We ran LAK with a full core hole on r²SCAN geometries on an O atom (neighbours In at 2.05 Å (which has 5 O), In at 2.08 Å (5 O), In at 2.12 Å (6 O)) in amorphous In-Ga mixed oxide with a molar In-to-Ga ratio of 3:1 (sample 5, generated by quenching, no defect introduced, smeared by 1 eV, energy axis anchored to the peak position measured for ZnO) (remark: not checked against measurements; a learned potential made the glass) and found that its O K-edge absorption cross section at the 1st of 3 peaks is 0.94 Mb, its O K-edge XAS peak cross-section (peak 2 of 3) is 0.90 Mb and its oxygen K-edge X-ray absorption cross section at peak 3 of 3 is 0.60 Mb. We ran r²SCAN+rVV10 on wurtzite GaN with Mg on 8.33% of the cation sites and Si on 8.33% of the cation sites ((0001) film at +2% biaxial strain, one quasi-random Ga40Mg4Si4N48 cell, uniform polarization reversal through the layered hexagonal structure) and found that its transition-state cell volume normalized per cation site is 21.62 Å^3, its lattice parameter ratio c/a of the transition-state structure is 1.478 and its calculated E_gap (at the transition state) is 2.07 eV. When silicon incorporated on the hafnium sublattice paired with silicon incorporated on the hafnium sublattice (SiHf–SiHf) in baddeleyite-type HfO₂ (charge +1, spin 1/2, about C1 symmetry, nucleus: O with 3 Hf at 2.06 to 2.18 Å, 2.56 Å from the atom with the most spin) is calculated with r²SCAN on HSE06 geometries (remark: in a test radical the isotropic part was over 25% off the all-electron value), the a_iso(¹⁷O) is -6.03 MHz and the uniaxial hyperfine constant b of the oxygen-17 nucleus (A∥ = a + 2b) is -2.88 MHz. We ran HSE06-D3(BJ)//r²SCAN+rVV10 with a ωB97M-V cluster correction on the etch step (*Si)2(*SiH)Si(NH2) + HCl(g) → (*Si)2(*SiH)SiCl + NH3(g) (HCl replacing NH2) on (100)-oriented silicon (2×1 surface, 1 NH₂ + 1 H on each dimer, all NH₂ on one side of the dimer row) (A_cell = 1.18 nm²) (remark: r2SCAN+rVV10 missed its lab check on barriers; a higher saddle may lie on the way; the saddle covers only a later part of the step; the saddle covers only part of the step) and found that its reverse activation barrier with respect to the adsorbed final state is 0.48 eV. When an O atom (bonded to 1 In, 1 Ga and 1 Zn; 2.41 Å from the defect) at an O vacancy with two H 2.2 and 4.7 Å away (charge +2; as one H on metal and a hydroxyl; the missing O was bonded to 2 In, 1 Ga and 1 Zn; the metals nearest to the vacant site are Zn at 2.0 Å, Ga at 2.1 Å, In at 2.5 Å, In at 2.9 Å and Ga at 3.2 Å) in amorphous In-Ga-Zn oxide (In:Ga:Zn = 1:2:1) is calculated with r2SCAN (remark: such values missed their lab check; a learned potential made the glass), the C_Q(¹⁷O) is 5.54 MHz and the quadrupole asymmetry parameter η is 0.87. When Mo(ads) on Mo₃Si(110) (Si termination, O precoverage 5.9 nm⁻²) (slab cell with a surface area of 1.35 nm²) is calculated with rev-vdW-DF2 (remark: the layer rearranges into a higher form than its reference, and a lower one may exist), the shortest Mo_ads–Mo_surf distance is 2.40 angstrom and the smallest bond length between Mo of the adsorbate and Si of the surface is 2.48 angstrom. When an interstitial lithium atom (Liᵢ) in gallium aluminum arsenide (Ga₇AlAs₈) (F4̄3m) (ordered alloy) is calculated with r²SCAN with HSE06 band edges (remark: a lower state may be missing), the most positive stable charge state is 1 e and the lowest thermodynamically stable charge state is 0.00 e. When Zn₀.₆₇Mg₀.₃₃O (wurtzite), Ga content 8.33% of cation sites, compensating cation vacancies 4.17% of cation sites (fully relaxed, single Zn₂₆Mg₁₆Ga₄O₄₈ SQS, single domain) is calculated with r2SCAN (remark: not checked against measurements), the piezoelectric tensor component e33 is 1.69 C m⁻², the piezoelectric tensor component e31 is -0.59 C m⁻², the piezoelectric tensor component e15 is -0.42 C m⁻² and the e31,f is -1.67 C m⁻². We ran r2SCAN on germanium incorporated on the gallium sublattice paired with nitrogen incorporated on the oxygen sublattice (GeGa–NO) in β-Ga₂O₃ (energetically preferred configuration in each charge state) (remark: the supercell may bias an open shell's anisotropy; not checked against measurements) and found that its strain derivative of the defect formation energy, dE_f/dε, for biaxial tension in the (001) plane, q = +1, EF at the VBM is -51 meV/% and its strain coefficient of the formation energy for uniaxial stress along [100], tension positive, charge state q = +1, EF = VBM is -14 meV/%. When a freestanding (101)-oriented tetragonal Hf₀.₅Zr₀.₅O₂ (P42/nmc) thin film with a thickness of 6 cation layers (indexed on a 3.6 × 3.6 × 5.2 Å cell, Hf and Zr in alternate planes, 1×2 cell, bare, doped with 2 Y for Hf and 1 O vacancy per 90 Å² cell, dopants in the outermost cation layer at the face with the lower vacuum level before doping) is calculated with r²SCAN+rVV10 (remark: not checked against measurements; the doped film is only metastable), the mean change on doping in the bond vectors of cation layer 1, counted from the face with the higher vacuum level before doping is 0.03 angstrom, the mean change on doping in the bond vectors of cation layer 2, counted from the face with the higher vacuum level before doping is 0.03 angstrom, the mean change on doping in the bond vectors of cation layer 3, counted from the face with the higher vacuum level before doping is 0.06 angstrom, the mean change on doping in the bond vectors of cation layer 4, counted from the face with the higher vacuum level before doping is 0.12 angstrom, the mean change on doping in the bond vectors of cation layer 5, counted from the face with the higher vacuum level before doping is 0.26 angstrom and the mean change on doping in the bond vectors of cation layer 6, counted from the face with the higher vacuum level before doping is 0.43 angstrom. We ran transition-state theory on HSE06-D3(BJ)//r²SCAN+rVV10 with a CCSD(T) cluster correction on the etch step (*O)3Si(NH2) + HF(g) + HF(g) → (*O)2SiF(NH2) + *OH + HF(g) (HF breaking the Si-O back bond, with a second HF as the proton's relay) on α-cristobalite SiO₂(101) with a surface NH₂ density of 4.9 nm⁻² (A_cell = 1.63 nm²) (remark: r2SCAN+rVV10 missed its lab check on barriers; a higher saddle may lie on the way; the products lie above the transition state; the surface is metastable, as it has a lower form) and found that its log10 k (k in s⁻¹, reaction from the adsorbed state, 25 °C) is -16.2, its log10 k (k in s⁻¹, reaction from the adsorbed state, 250 °C) is -4.0 and its log10 k (k in s⁻¹, reaction from the adsorbed state, 600 °C) is 2.4. When Ge at the Mo/TaN coincidence phase boundary, (110) plane of Mo against the Ta-terminated (0001) plane of WC-type TaN (areal solute density 1/1.05 nm⁻², commensurate 15:14 surface cells, θ = 0.4°, ε(TaN) = 1.4%, -0.7%) is calculated with r2SCAN (remark: not checked against measurements; an idealized interface, with no sites tried inside the TaN), the min E_seg vs. substitutional solute in bulk Mo (E_seg < 0: segregation favored) is -0.47 eV. When an N atom (in H3N2; bonded to 2 H and N, and to Al of the surface) of the adsorbed product of the step N2H4 → NHNH2* + H* (N2H4 dissociates at a bond to H) on clean Al(111) surface (adsorption density 0.91 nm⁻²) is calculated with RPBE ΔSCF on r²SCAN+rVV10 geometries (remark: not checked against measurements; the product may have lower forms), the EB(N 1s) + Φ(adsorbate-free surface) − EB(N 1s, N bonded to 2 H and N in N₂H₄ gas) is -0.99 eV. When the aqueous conversion of [Sr(C3H2O4)(H2O)7] (square antiprismatic, singlet, ligand bound by 1 carboxyl O) to [Sr(C3H2O4)(H2O)6] (square antiprismatic, singlet, ligand bound by 2 carboxyl O) (balanced by liquid water; ligand, in any protonation state: malonate) is calculated with r²SCAN-D4/SMD//B3LYP-D4 with no outer waters (remark: not checked against measurements), the standard Gibbs free energy change at 25 °C is 1.9 kJ/mol. When a C atom (bonded to H and 2 C; one of 3 alike) of intact adsorbed pyridine on fluorinated anatase TiO2(101), with 5.2 terminal F and 5.2 bridging F per nm² (coverage 0.86 per nm²) is calculated with PBEsol ΔSCF on r²SCAN+rVV10 geometries (remark: its lab check passed, but had no case like this), the C 1s BE (vs. E_vac of the adsorbate-free surface, one-point calibration to experiment) is 291.50 eV. We ran B3LYP-D4/C-PCM on the third intermediate in the aqueous cleavage of the Si-O bond of Si-OH at a corner of the cage Si4O6, whose other corners bear H (a cluster model of SiO2) by acid hydrolysis with H3O⁺ (3 further explicit waters, etchant at 1 mol/L, associative path; at this point: adduct) and found that its length of the Si–O bond to the leaving group is 1.934 angstrom. When copper incorporated on the silicon sublattice (CuSi) in 4H-SiC (4H polytype, silicon h site, -2 charge state with 1 unpaired spin) is calculated with r2SCAN (remark: rough, as its electronic state depends on the k-points; sensitive to a small gap between the defect's levels), the on-site force constant of Cu along the softest direction is 8.6 eV/Å², the middle eigenvalue of the on-site force-constant matrix of Cu is 11.2 eV/Å² and the on-site force constant of Cu along the stiffest direction is 11.9 eV/Å². When a germanium monovacancy (VGe) in hexagonal GeO₂ (spin-polarized, total moment 0 μB at charge state -2 and 1 μB at charge state -3, not the lowest-energy structure but a metastable one at charge state -2) is calculated with HSE06 (remark: a lower electronic state was found; one charge is never the lowest (negative U); an unsure charge correction; from an extrapolated curve; such values missed their lab check), the Franck–Condon relaxation energy in charge state -3 after a vertical transition from charge state -2 is 3.57 eV. We ran PBEsol on the band of the bend of SiH bonded to four Mo (the higher in wavenumber of 2 such; one mode per cell) at the reacting site before the step SiH2* → SiH* + H* (earlier: SiH4 dissociates at its bond to H, then the fragment gives H to the face) on clean Mo(110) surface (1.1 nm² per periodic cell) (remark: such values missed their lab check in r2SCAN+rVV10) and found that its ω_harm is 573 1/cm. We ran rev-vdW-DF2 on CH2CC adsorbed on Si/Ti-terminated Ti5Si3(0001) (remark: this method missed its lab check; the program warned about an electronic state) and found that its formation energy relative to CH₄(g) and H₂(g) is 2.48 eV. When Si-Si bond oxidation by H₂O₂ in water (silicon cluster model Si(OH)₃-SiH₂OH) (stepwise oxidation mechanism, 3 additional explicit waters, etchant concentration 1 mol/L) is calculated with ωB97M-V/C-PCM//B3LYP-D4 (remark: this method missed its lab check), the free energy of activation ΔG_act (25 °C, max. rise from reactants or any prior minimum) is 95.9 kJ/mol and the log10 of the per-bond transition state theory rate in s⁻¹ at 25 °C in 1 M etchant is -4.0. We ran optB88-vdW on rev-vdW-DF2 geometries on an ordered monolayer of the carboxylic acid C13H26O2 (R-COOH → RCOO* + ½ H2, R = dodecyl) on bare Ir(111) surface (4.49 molecules per square nanometre, with 2 in the computational cell) (remark: this kind of calculation missed its lab check; such changes were mostly too negative; noisy by about 0.05 eV) and found that its work function shift relative to the uncoated surface is -1.96 eV. When an O atom (bonded to 4 In at 2.10 to 2.29 Å) in amorphous In-Zn mixed oxide with a molar In-to-Zn ratio of 5:1 (defect-free quenched configuration #4) is calculated with r2SCAN (remark: such values missed their lab check; a learned potential made the glass), the C_Q(¹⁷O) is 3.34 MHz and the quadrupole asymmetry parameter η is 0.32. We ran HSE06 on r²SCAN+rVV10 geometries on polar orthorhombic (Pca21) HfO2 with Mg on 6.25% of the cation sites and W on 6.25% of the cation sites (stress-free, one quasi-random Hf28Mg2W2O64 cell, uniform polarization reversal through the tetragonal structure) (remark: not checked against measurements; the tetragonal structure is distorted) and found that its polarisation switching barrier is 55.6 meV per formula unit.